Calculated properties

loss of H⁺ from [Mn(C₃H₄N₂)(H₂O)₅]²⁺ to form [Mn(C₃H₄N₂)(OH)(H₂O)₄]⁺ in aqueous solution, ligand, in any protonation state: imidazole; LC-ωPBE-D3(BJ)/SMD//B3LYP-D4 with no outer waters and a literature proton hydration energy (remark: the same calculation in ωB97M-V/SMD missed its lab check; the method's mean absolute error on like measurements is 4.1 log units); pK_a at 25 °C 13.1
clean monoclinic ZrO₂(1̄11) surface, O atom (in HO2; bonded to H and O, and to Zr of the surface) of reacted H2O2 (split into HO2 (on Zr) and H (on O)), surface coverage 0.75 nm⁻²; r²SCAN on r²SCAN+rVV10 geometries (remark: other products may be lower); Bader atomic charge q(O) in the electronic ground state -0.75 e
InGaZnO₄ (indium gallium zinc oxide) (P2/m), Zn–H defect pair (Zn(Ga)–Hᵢ), Ga and Zn ordered in rows, charge +1, spin 1/2, about C1 symmetry, nucleus: In with 6 O at 2.15 to 2.24 Å, 4.66 Å from the atom with the most spin; r²SCAN on HSE06 geometries; NQCC of ¹¹⁵In 177 MHz; N↑ − N↓ in the atom's Voronoi cell -0.001 electrons
amorphous Si3N4 with 4.3 NH2 and 4.3 NH per nm², reaction N-H* + Hf(OiPr)4 → N-Hf(OiPr)3* + iPrOH (Hf(OiPr)4 = tetraisopropoxohafnium), 2.33 nm² cell; HSE06-D3(BJ)//r²SCAN+rVV10 (remark: not checked against measurements; its edge-sharing tetrahedra may be unusually reactive; one patch of a glass that a learned potential made; the slab has a lower form); adsorbed-product state energy with respect to the isolated reactants -1.34 eV; overall energy change of reaction from isolated reactants to isolated products -0.76 eV; E_des of the gaseous product 0.57 eV